Simulation summary

C (space group Fd-3m), V on C's site, charge -1, 2 unpaired electrons, no free-carrier scattering | PBEsol (partly with r2SCAN force constants) + T-matrix and Boltzmann transport (remark: the same calculation in r2SCAN missed its lab check on dopants that give free carriers; leaves out scattering by the defect's spin or reorientation; from a small supercell, whose images affect the defect strongly) | lattice thermal conductivity at 300 K (1e17 defects/cm³) 2290 W/(m K) | lattice thermal conductivity at 300 K (1e18 defects/cm³) 2140 W/(m K) | lattice thermal conductivity at 300 K (1e19 defects/cm³) 1490 W/(m K) | lattice thermal conductivity at 300 K (1e20 defects/cm³) 547 W/(m K)